- W4Ni5Pt3 (P2): r²SCAN density 16.70 g/cm³, energy above competing phases 32 meV/atom, cohesive energy 6.17 eV/atom, states at Fermi level 0.57 per eV per atom